protolytic ligand exchange Al(N(CH3)2)3 + CH3SH → Al(N(CH3)2)2(CH3S) + HN(CH3)2 in the gas phase / ωB97X-D3(BJ) / ΔS_rxn at 298 K and 1 bar 20.8 J/(mol K) / ZPE contribution to the enthalpy of reaction 9.7 kJ mol⁻¹
gas-phase ligand exchange Mo(N(CH3)2)4 + AlH3 → MoH(N(CH3)2)3 + AlH2(N(CH3)2) / ωB97X-D3(BJ) / ΔS_rxn at 298 K and 1 bar 57.0 J/(mol K) / ZPE contribution to the enthalpy of reaction 2.1 kJ mol⁻¹
vapor-phase conversion of WH2Br3 and SiH4 into WH3Br2 and SiH3Br by exchange of ligands / ωB97X-D3(BJ) / ΔS_rxn at 298 K and 1 bar 11.5 J/(mol K) / ZPE contribution to the enthalpy of reaction 2.4 kJ mol⁻¹
the gas-phase ligand exchange GaH2F + BH3 → GaH3 + BH2F / ωB97X-D3(BJ) / ΔS_rxn at 298 K and 1 bar -0.4 J/(mol K) / ZPE contribution to the enthalpy of reaction 0.0 kJ mol⁻¹
gas-phase abstraction Ru(cod)(CO)3 + OH → Ru(cyclo[CH2CH2CHCHCH2CHCHCH])(CO)3 + H2O, cod: 1,5-cyclooctadiene / ωB97X-D3(BJ) / ΔS_rxn at 298 K and 1 bar 14.2 J/(mol K) / ZPE contribution to the enthalpy of reaction -2.9 kJ mol⁻¹
protolytic elimination of H2 from SiHCl2F + HF to form SiCl2F2 in the gas phase / ωB97X-D3(BJ) / ΔS_rxn at 298 K and 1 bar -31.5 J/(mol K) / ZPE contribution to the enthalpy of reaction -12.6 kJ mol⁻¹
the gas-phase ligand exchange AlF3 + Ga(CH3)3 → Al(CH3)F2 + Ga(CH3)2F / ωB97X-D3(BJ) / ΔS_rxn at 298 K and 1 bar 19.9 J/(mol K) / ZPE contribution to the enthalpy of reaction 0.2 kJ mol⁻¹
the gas-phase oxidative addition RhCl3 + Cl2 → RhCl5 / ωB97X-D3(BJ) (remark: a ground state's spin is unsure; the path may end in a higher isomer of the product) / ΔS_rxn at 298 K and 1 bar -138.3 J/(mol K) / ZPE contribution to the enthalpy of reaction 3.9 kJ mol⁻¹
gas-phase ligand exchange ScCp2Cl + Zn(C2H5)2 → Sc(C2H5)Cp2 + Zn(C2H5)Cl / ωB97X-D3(BJ) / ΔS_rxn at 298 K and 1 bar -21.7 J/(mol K) / ZPE contribution to the enthalpy of reaction -0.8 kJ mol⁻¹
protolytic elimination of HBr from WBr4Cl + HCl to form WBr3Cl2 in the gas phase / ωB97X-D3(BJ) / ΔS_rxn at 298 K and 1 bar 8.1 J/(mol K) / ZPE contribution to the enthalpy of reaction -0.6 kJ mol⁻¹
gas-phase Rh(C2H4)(acac) + HF oxidative addition yielding RhH(C2H4)(acac)F, acac: acetylacetonate / ωB97X-D3(BJ) (remark: a species has a lower, rearranged form) / ΔS_rxn at 298 K and 1 bar -141.8 J/(mol K) / ZPE contribution to the enthalpy of reaction 6.5 kJ mol⁻¹
vapor-phase conversion of Ta(CH3O)5 and Zn(C2H5)2 into Ta(C2H5)(CH3O)4 and Zn(C2H5)(CH3O) by exchange of ligands / ωB97X-D3(BJ) / ΔS_rxn at 298 K and 1 bar 14.0 J/(mol K) / ZPE contribution to the enthalpy of reaction -1.0 kJ mol⁻¹
the gas-phase protolysis SiCl2F2 + HF → SiClF3 + HCl / ωB97X-D3(BJ) / ΔS_rxn at 298 K and 1 bar -2.1 J/(mol K) / ZPE contribution to the enthalpy of reaction -3.2 kJ mol⁻¹
vapor-phase conversion of TaBr5 and SiH2I2 into TaBr4I and SiH2BrI by exchange of ligands / ωB97X-D3(BJ) / ΔS_rxn at 298 K and 1 bar 13.9 J/(mol K) / ZPE contribution to the enthalpy of reaction 0.4 kJ mol⁻¹
protolytic elimination of C2H6 from Ga(C2H5)2(NH2) + NH3 to form Ga(C2H5)(NH2)2 in the gas phase / ωB97X-D3(BJ) / ΔS_rxn at 298 K and 1 bar 22.1 J/(mol K) / ZPE contribution to the enthalpy of reaction 0.8 kJ mol⁻¹
protolytic elimination of HCl from BCl(OCH3)2 + CH3OH to form B(OCH3)3 in the gas phase / ωB97X-D3(BJ) / ΔS_rxn at 298 K and 1 bar -32.3 J/(mol K) / ZPE contribution to the enthalpy of reaction -6.8 kJ mol⁻¹